## ordered Cd0.5Zn0.5SnO3 [P-1]
r2SCAN results
mean atomic volume: 12.6 Å³ per atom